Computed values

According to HSE06-D3(BJ)//r2SCAN+rVV10 with a ωB97M-V cluster correction, the etch step (*O)3SiF + H2O(g) → (*O)2SiF(OH) + *OH (H2O breaking the Si-O back bond) on (101)-oriented SiO₂ in the alpha-cristobalite phase with 4.9 surface F atoms per nm² (computational cell spanning 1.63 nm² in the surface plane) (remark: r2SCAN+rVV10 missed its lab check on barriers) has an activation barrier (from the adsorbed state) of 1.36 eV, a transition-state energy (relative to the separated reactants) of 1.08 eV, a reverse barrier of 0.69 eV and an overall barrier (largest rise from any state to a later one) of 1.36 eV.
According to HSE06 + one-dimensional multiphonon theory, Tc on Hf's site in monoclinic HfO2 (P21/c) (net spin 0 μB at charge -3 and 1 μB at charge -4, in a metastable form at charge -3) (remark: one charge is never the lowest (negative U); a lower electronic state was found; the repulsion is overstated; such values missed their lab check badly, and real capture can be far faster) has a direct multiphonon capture cross-section at 300 K (electron capture at charge -3) of 2.5e-22 cm², a direct multiphonon capture cross-section at 150 K (electron capture at charge -3) of 1.8e-24 cm², a direct multiphonon capture cross-section at 450 K (electron capture at charge -3) of 3.2e-21 cm², a direct multiphonon capture coefficient at 300 K (electron capture at charge -3) of 2.3e-15 cm³/s and an activation energy of the capture cross-section near 300 K (electron capture at charge -3) of 0.17 eV.
At the r²SCAN level, a Ga atom (neighbours O at 1.85, 1.86, 1.86 and 1.87 Å; nearest metal Zn at 2.99 Å) in a-InGaZnO₄ (cooling rate 3 K/ps) (quenched structure 8, no defects) (remark: not checked against measurements; a learned potential made the glass) shows an initial-state Ga 1s binding-energy shift (relative to its element's mean in the defect-free film) of 0.00 eV.
At the LAK + Landauer transport level, Ta at the Σ9 (114)[11̄0] symmetric tilt boundary in body-centred cubic Mo (dopant on Mo site, 1.19 dopant atoms/nm²) (remark: the same calculation in r2SCAN missed its lab check on pure metals' clean boundaries; may not be converged) shows a specific resistance added to the clean boundary's of -0.028 fΩ m², a specific resistance of 0.931 fΩ m², a mean electron reflection probability of 52.4 % and a Landauer conductance per area of 0.5632 ×10¹⁵ S/m².
At the transition-state theory on r2SCAN+rVV10 level, the reaction O-[C3H9Si]* + MoF6 → O-MoF5* + [C3H9Si]F at a full inhibitor layer of (dimethylamino)trimethylsilane (bound by SiMe3(NMe2) + H* → SiC3H9* + C2H7N; 2.7 per nm²) on amorphous Al₂O₃ film surface with an areal OH density of 7.2/nm² (supercell area 1.11 nm², p_gas = 10 Pa) (remark: not checked against measurements; one patch of a glass that a learned potential made; the slab has a lower form; with estimated vibrations) shows a Arrhenius activation energy of the reaction from the adsorbed state (400 °C) of 0.87 eV, a log10 of the prefactor of the reaction from the adsorbed state in s⁻¹ (400 °C) of 10.3, a log10 of the rate constant of the reaction from the adsorbed state in s⁻¹ (400 °C) of 3.8, a log10 of the reverse rate constant in s⁻¹ (400 °C) of 1.2 and a log10 of the reaction probability per collision (400 °C) of -8.6.
According to r²SCAN, diffusion of the interstitial H along the Σ5 (310)[001] symmetric tilt grain boundary in diamond-cubic Si (charge 0) (remark: not checked against measurements) has a segregation energy from the same defect in bulk Si (negative if bound) of -0.49 eV.
According to transition-state theory on optB88-vdW//r2SCAN+rVV10, the reaction Hf(NMe2)4 → Hf(NMe2)3* + NMe2* (Hf(NMe2)4 = tetrakis(dimethylamido)hafnium) at a full inhibitor layer of (dimethylamino)trimethylsilane (bound by SiMe3(NMe2) → SiC5H14N* + ½ H2; 2.0 per nm²), less one molecule per cell, on bare Co(0001) (1.47 nm² cell, gas at 10 Pa) (remark: not checked against measurements; an unconfirmed saddle; the inhibitors move aside, over an unknown barrier; with estimated vibrations) has a log10 of the rate constant of the reaction from the adsorbed state in s⁻¹ (250 °C) of 11.1, a log10 of the reverse rate constant in s⁻¹ (250 °C) of 9.5 and a log10 of the forward rate per site in s⁻¹, ignoring the reverse reaction (250 °C) of 4.1.
According to HSE06 on r2SCAN geometries, Co interstitial in a-Si₂N₂O (net charge 0, mean of per-cell minimum-energy sites) (remark: not checked against measurements; a learned potential made the glass; the guest binds to a flaw of the glass in some cells; the glass settled further in some cells) has a solution energy (against a free Co atom) of -2.04 eV.
At the RPBE//r2SCAN+rVV10 level, the reaction NH2* → NH* + H* (ligand's decomposition on a metal; following NH3 → NH2* + H) on clean Ru(0001) (cell cross-section 1.01 nm² parallel to the surface) (remark: not checked against measurements) shows a reaction energy of -0.50 eV.
According to rev-vdW-DF2//r2SCAN+rVV10, the reaction Hf(NO3)4 → HfN4O12* (with its ring open) at a full inhibitor layer of bis(dimethylamino)dimethylsilane (bound by SiMe2(NMe2)2 → SiC4H12N* + C2H6N*; 1.3 per nm²), less one molecule per cell, on bare W(110) (1.48 nm² cell) (remark: not checked against measurements; a product has no bond to the surface, and might desorb; other bonds change too) has a reaction energy (from the separated reactants to the adsorbed products) of -17.50 eV.
At the RPA@PBEsol//r2SCAN+rVV10 level, RuCp2 adsorbed on TiN(111), with a full layer of O in the places of the next N, and H on one O in three (molecular adsorption, coverage 1.08 nm⁻²) (remark: not checked against measurements; an idealized termination) shows an adsorption energy (negative if bound) of -0.83 eV.
According to r²SCAN, an unsaturated bond on a Ga atom bonded to three As atoms, close to the interface of Al₂O₃ on In₀.₅Ga₀.₅As(110) (depth 0.8 Å in In₀.₅Ga₀.₅As, interface 2 = lower (110) In₀.₅Ga₀.₅As face meeting Al₂O₃) (remark: one site in one model; shallow levels aren't counted) has a stable charge across the gap of In0.5Ga0.5As of 1 e.
According to HISS + one-dimensional multiphonon theory with HSE06 coupling, Bᵢ in zinc-blende Si₀.₅Ge₀.₅ (#216) (chemically ordered alloy, total spin moment of 1 μ_B in the 0 charge state and 0 μ_B in the -1 charge state, with the 0 state in a metastable geometry) (remark: one charge is never the lowest (negative U); from an extrapolated curve; such values missed their lab check badly, and real capture can be far faster) has a direct multiphonon capture cross-section at 300 K (electron capture at charge 0) of 3.8e-15 cm².